Computed values

According to r2SCAN+U, Sr3CaMn2O8 [P4mm, tetragonal] has a volume of 12.5 Å3/atom.